DFT-r2SCAN gives La3Al2Sn3 in Cmcm a mean Bader atomic volume of lanthanum of 25.7 Å³, a mean Bader atomic volume of aluminum of 18.6 Å³ and a mean Bader atomic volume of tin of 35.6 Å³.
DFT-r2SCAN predicts that CaBi2ZrO6 in R3 has a mean Bader atomic volume of calcium of 11.7 Å³, a mean Bader atomic volume of bismuth of 19.7 Å³, a mean Bader atomic volume of zirconium of 10.6 Å³ and a mean Bader atomic volume of oxygen of 14.9 Å³.
r2SCAN+U gives NaUF5 in P21/c a mean Bader atomic volume of sodium of 8.7 Å³, a mean Bader atomic volume of uranium of 18.0 Å³ and a mean Bader atomic volume of fluorine of 18.7 Å³.
DFT-r2SCAN predicts that Ba5RhAg2 in C2/c has a mean Bader atomic volume of barium of 37.9 Å³, a mean Bader atomic volume of rhodium of 39.8 Å³ and a mean Bader atomic volume of silver of 50.3 Å³.
DFT-r2SCAN predicts that Cr2N in P2_1/c has a mean Bader atomic volume of chromium of 11.0 Å³ and a mean Bader atomic volume of nitrogen of 9.5 Å³.
r2SCAN+U+rVV10 predicts that Cs3MnBr7 in P4/mbm has a mean Bader atomic volume of cesium of 39.0 Å³, a mean Bader atomic volume of manganese of 9.7 Å³ and a mean Bader atomic volume of bromine of 38.3 Å³.
DFT-r2SCAN predicts that Co3Sn5Ge in C2/m has a mean Bader atomic volume of cobalt of 14.6 Å³, a mean Bader atomic volume of tin of 24.2 Å³ and a mean Bader atomic volume of germanium of 21.1 Å³.
DFT-r2SCAN predicts that Fe11Ge5 in P4/mmm has a mean Bader atomic volume of iron of 11.5 Å³ and a mean Bader atomic volume of germanium of 15.0 Å³.